{"formula": "Mg on Ga's site with added H near the interface of Si3N4 on the polar faces of Al0.25Ga0.75N", "case": "in the Al0.25Ga0.75N layer, 3.1 Å from its metal-polar (0001) boundary with Si3N4 (interface 1)", "xc": "HISS", "remark": "one site in one model; its depth differs with its charge; not checked against measurements", "passivation reaction energy (negative if exothermic) exchanging atoms with H2 molecules (Fermi level at mid-gap of Al0.25Ga0.75N) [eV]": -1.46}
{"formula": "In on Si's site with added H near the interface of pseudomorphic Si0.75Ge0.25 on Si(001)", "case": "at a depth of 3.4 Å in the Si0.75Ge0.25 from interface 1", "xc": "HSE06 hybrid DFT", "remark": "one site in one model; not checked against measurements", "passivation reaction energy (negative if exothermic) exchanging atoms with H2 molecules (Fermi level at mid-gap of Si0.75Ge0.25) [eV]": 0.54}